crystal  symmetry  functional  result
SrCa2Ti2O7  P4_2/mnm  r²SCAN  nearest neighbours (Ti–O) 1.91 Å; nearest neighbours (Ca–O) 2.26 Å; nearest neighbours (Sr–O) 2.58 Å
Ag7Zn2GaSn2  Cmmm  r²SCAN  nearest neighbours (Ag–Ag) 2.73 Å; nearest neighbours (Ag–Zn) 2.77 Å; nearest neighbours (Ag–Sn) 2.79 Å; nearest neighbours (Ag–Ga) 2.88 Å